Calculated properties

crystal	system	functional	remark	result
gaseous IrO3	name: iridium trioxide	binary-encounter-Bethe (BEB) theory on G0W0 levels//ωB97X-D3(BJ)	not checked against measurements	peak total electron-impact ionization cross section 9.24 Å²; electron energy at the peak of the ionization cross section 94 eV
gaseous Co(vtms)(CO)(NO)	name: carbonyl(nitrosyl)(vinyltrimethylsilane)cobalt	binary-encounter-Bethe (BEB) theory on Hartree-Fock orbitals with an ωB97M-V threshold	not checked against measurements; its ionization threshold is unsure; Hartree-Fock's electronic state differs from DFT's, so it's rougher; spin-contaminated	peak total electron-impact ionization cross section 24.0 Å²; electron energy at the peak of the ionization cross section 86 eV
gaseous Ga(GeH3)Cl2	name: dichloro(germyl)gallium	binary-encounter-Bethe (BEB) theory on Hartree-Fock orbitals with an ωB97M-V threshold	this method missed its lab check	peak total electron-impact ionization cross section 13.1 Å²
gaseous RhClBr2	name: dibromochlororhodium	binary-encounter-Bethe (BEB) theory on G0W0 levels//ωB97X-D3(BJ)	not checked against measurements; a ground state's spin is unsure	peak total electron-impact ionization cross section 17.6 Å²; electron energy at the peak of the ionization cross section 68 eV
gaseous AsOCl2	name: dichlorooxoarsenic	binary-encounter-Bethe (BEB) theory on Hartree-Fock orbitals with an ωB97M-V threshold	this method missed its lab check; its ionization threshold is unsure	peak total electron-impact ionization cross section 9.96 Å²
gaseous SiOFBr	name: bromofluorooxosilicon	binary-encounter-Bethe (BEB) theory on G0W0 levels//ωB97X-D3(BJ)	this method missed its lab check	peak total electron-impact ionization cross section 8.84 Å²
gaseous SeH(vinyl)	name: hydrido(vinyl)selenium	binary-encounter-Bethe (BEB) theory on Hartree-Fock orbitals with an ωB97M-V threshold	this method missed its lab check	peak total electron-impact ionization cross section 9.33 Å²
gaseous LuOF	name: fluorooxolutetium	binary-encounter-Bethe (BEB) theory on G0W0 levels//ωB97X-D3(BJ)	not checked against measurements	peak total electron-impact ionization cross section 8.28 Å²; electron energy at the peak of the ionization cross section 102 eV
gaseous SnCl2(OiPr)	name: dichloro(isopropoxo)tin	binary-encounter-Bethe (BEB) theory on G0W0 levels//ωB97X-D3(BJ)	this method missed its lab check	peak total electron-impact ionization cross section 20.9 Å²
gaseous MoO2I	name: iododioxomolybdenum	binary-encounter-Bethe (BEB) theory on G0W0 levels//ωB97X-D3(BJ)	not checked against measurements	peak total electron-impact ionization cross section 12.5 Å²; electron energy at the peak of the ionization cross section 73 eV
gaseous Sn(SiH3)3	name: tris(silyl)tin	binary-encounter-Bethe (BEB) theory on G0W0 levels//ωB97X-D3(BJ)	this method missed its lab check	peak total electron-impact ionization cross section 19.4 Å²
gaseous SiF2(OSiH3)	name: difluoro(siloxo)silicon	binary-encounter-Bethe (BEB) theory on G0W0 levels//ωB97X-D3(BJ)	this method missed its lab check	peak total electron-impact ionization cross section 10.0 Å²
gaseous P(SH)	name: (sulfanyl)phosphorus	binary-encounter-Bethe (BEB) theory on Hartree-Fock orbitals with an ωB97M-V threshold	this method missed its lab check; a ground state's spin is unsure	peak total electron-impact ionization cross section 7.74 Å²
gaseous InH(NMe3)	name: hydrido(trimethylamine)indium	binary-encounter-Bethe (BEB) theory on G0W0 levels//ωB97X-D3(BJ)	this method missed its lab check	peak total electron-impact ionization cross section 17.2 Å²
gaseous Co(NH2)(cod)	name: amido(1,5-cyclooctadiene)cobalt	binary-encounter-Bethe (BEB) theory on Hartree-Fock orbitals with an ωB97M-V threshold	not checked against measurements	peak total electron-impact ionization cross section 24.1 Å²; electron energy at the peak of the ionization cross section 80 eV
gaseous Zn(iPr)2	name: diisopropylzinc	binary-encounter-Bethe (BEB) theory on Hartree-Fock orbitals with an ωB97M-V threshold	this method missed its lab check	peak total electron-impact ionization cross section 19.4 Å²